the aqueous [Cu(C8H4O4)(H2O)5]/[Cu(C8H4O4)(H2O)2]⁻ couple with release of 3 H2O (ligand, in any protonation state: phthalate) was studied in LC-ωPBE-D3(BJ)/SMD//B3LYP-D4 with no outer waters and a literature proton hydration energy (remark: the same calculation in ωB97M-V/SMD missed its lab check; the method's mean absolute error on like measurements is 0.44 V), where its standard potential E° vs. SHE equals 0.47 V.
the one-electron reduction of aqueous [Ni(NH3)4(H2O)2]³⁺ to [Ni(NH3)4(H2O)2]²⁺ was studied in LC-ωPBE-D3(BJ)/SMD//B3LYP-D4 with no outer waters and a literature proton hydration energy (remark: the same calculation in ωB97M-V/SMD missed its lab check; the method's mean absolute error on like measurements is 0.44 V), where its standard potential E° vs. SHE equals 1.83 V.
Within r2SCAN-D4/SMD//B3LYP-D4 with 12 explicit outer waters, the aqueous one-electron redox couple [TiOCl(H2O)4]⁺, H⁺/[TiCl(OH)(H2O)4]⁺ (remark: the method's mean absolute error on like measurements is 0.30 V) is found to have a standard potential E° vs. SHE of -0.47 V.